Q: What does ωB97X-D3(BJ) give for gaseous FeBr2(CO)⁺ (sextet, cation of: dibromo(carbonyl)iron)?
A: The Fe(center)–Br(ligand) distance is 2.200 Å, the interatomic distance d(Fe-C) is 2.222 Å, the angle Br-Fe-Br is 130 deg and the Br–Fe–C interatomic angle is 115 deg.

Task: estimate the ωB97X-D3(BJ) result for gaseous FeBr(CO)⁺ (quintet, cation of: bromo(carbonyl)iron).
Answer: interatomic distance d(Fe-Br) 2.197 Å, interatomic distance d(Fe-C) 2.203 Å and Br–Fe–C interatomic angle 178 deg